Calculated properties

Compound & System & Functional & Remark & Result \\
\hline
the aqueous reaction H2O + H16Ge10O (SMILES [OH][Ge]12[GeH2][GeH]3[GeH2][GeH]([GeH2][GeH]([GeH2]3)[GeH2]1)[GeH2]2) → H18Ge10O2 (SMILES [OH][Ge]1([OH])[GeH2][GeH]2[GeH2][GeH]([GeH3])[GeH2][GeH]([GeH2]2)[GeH2]1) & undissociated molecules at 1 mol/L in pure water, no explicit solvent & ωB97M-V/SMD//B3LYP-D4 & checked against only a few measurements & reaction Gibbs energy Δ$_r$G at 25 °C 23.5 kJ mol⁻¹; electronic energy of reaction 3.0 kJ mol⁻¹ \\
reaction Si(NH$_2$)$_3$(OSi(OH)$_3$) + H$_2$O → Si(OH)(NH$_2$)$_3$ + Si(OH)$_4$ in aqueous solution & undissociated species, c = 1 mol/L, pure H2O as implicit solvent only & r²SCAN-D4/SMD//B3LYP-D4 & checked against only a few measurements & reaction Gibbs energy Δ$_r$G at 25 °C 7.6 kJ mol⁻¹ \\
the aqueous reaction SiH3(NH2) + H2O2 → SiH2(OH)(NH2) + H2O & undissociated molecules at 1 mol/L in pure water, no explicit solvent & ωB97M-V/C-PCM//B3LYP-D4 & checked against only a few measurements & reaction Gibbs energy Δ$_r$G at 25 °C -436.5 kJ mol⁻¹ \\
reaction Cl$_2$ + SiH$_2$(GeH$_3$)$_2$ → SiH$_2$Cl(GeH$_3$) + GeH$_3$Cl in aqueous solution & undissociated species, c = 1 mol/L, pure H2O as implicit solvent only & r²SCAN-D4/SMD//B3LYP-D4 & checked against only a few measurements & reaction Gibbs energy Δ$_r$G at 25 °C -323.9 kJ mol⁻¹ \\
reaction SiF$_3$(SbH$_2$) + H$_2$O → SiF$_3$(OH) + SbH$_3$ in aqueous solution & undissociated species, c = 1 mol/L, pure H2O as implicit solvent only & LC-ωPBE-D3(BJ)/SMD//B3LYP-D4 & checked against only a few measurements & reaction Gibbs energy Δ$_r$G at 25 °C -77.2 kJ mol⁻¹ \\
the aqueous reaction S(O)2(OH)(OOH) + SiH3(GeH3) → H2SO4 + GeH2(OH)(SiH3) & undissociated molecules at 1 mol/L in pure water, no explicit solvent & r²SCAN-D4/SMD//B3LYP-D4 & checked against only a few measurements & reaction Gibbs energy Δ$_r$G at 25 °C -360.9 kJ mol⁻¹ \\
reaction H$_2$O$_2$ + GeH(GeH$_3$)(SiH$_3$)$_2$ → H$_2$O + Ge(OH)(GeH$_3$)(SiH$_3$)$_2$ in aqueous solution & undissociated species, c = 1 mol/L, pure H2O as implicit solvent only & r²SCAN-D4/SMD//B3LYP-D4 & checked against only a few measurements & reaction Gibbs energy Δ$_r$G at 25 °C -340.7 kJ mol⁻¹ \\
aqueous reaction Si(OH)2(OSiH3)(CH2CH2CH2NH2) + H3PO4 → Si(OH)2(OP(O)(OH)2)(CH2CH2CH2NH2) + SiH3(OH) & undissociated species, c = 1 mol/L, pure H2O as implicit solvent only & DLPNO-CCSD(T)/CBS//B3LYP-D4 plus ωB97M-V/SMD solvation & checked against only a few measurements & reaction Gibbs energy Δ$_r$G at 25 °C -46.0 kJ mol⁻¹ \\
the aqueous reaction H3PO4 + In(OH)2(NHInF2(H2O))(H2O) → P(O)(OH)2(OInF2(H2O)) + In(OH)2(NH2)(H2O) & undissociated molecules at 1 mol/L in pure water, no explicit solvent & ωB97M-V/C-PCM//B3LYP-D4 & checked against only a few measurements & reaction Gibbs energy Δ$_r$G at 25 °C -21.7 kJ mol⁻¹ \\
reaction H$_2$O + W(O)$_2$(OH)(NHW(O)$_2$(OH)) → W(O)$_2$(OH)(NH$_2$) + W(O)$_2$(OH)$_2$ in aqueous solution & undissociated species, c = 1 mol/L, pure H2O as implicit solvent only & ωB97M-V/SMD//B3LYP-D4 & checked against only a few measurements & reaction Gibbs energy Δ$_r$G at 25 °C -50.4 kJ mol⁻¹; electronic energy of reaction -41.8 kJ mol⁻¹ \\
reaction HF + Al(OH)$_2$(OAlCl$_2$(H$_2$O))(H$_2$O) → AlFCl$_2$(H$_2$O) + Al(OH)$_3$(H$_2$O) in water & undissociated species, c = 1 mol/L, pure H2O as implicit solvent only & r²SCAN-D4/SMD//B3LYP-D4 & checked against only a few measurements; the continuum hydrates HF too weakly & reaction Gibbs energy Δ$_r$G at 25 °C -10.2 kJ mol⁻¹ \\
reaction HF + Si(OH)$_3$(Si(SiH$_3$)$_3$) → SiF(OH)$_3$ + SiH(SiH$_3$)$_3$ in aqueous solution & undissociated species, c = 1 mol/L, pure H2O as implicit solvent only & r²SCAN-D4/SMD//B3LYP-D4 & checked against only a few measurements; the continuum hydrates HF too weakly & reaction Gibbs energy Δ$_r$G at 25 °C -144.4 kJ mol⁻¹ \\